Calculated properties

1. Nb on Zr's site in amorphous Zr41Si11N48, mean over sites: RPBE on r2SCAN geometries (remark: not checked against measurements; a learned potential made the glass; some hops don't start from their lowest state; the electronic state varies in some hops; sites were chosen for an easy hop of the host's atom) migration barrier into a neighboring Zr vacancy 1.91 eV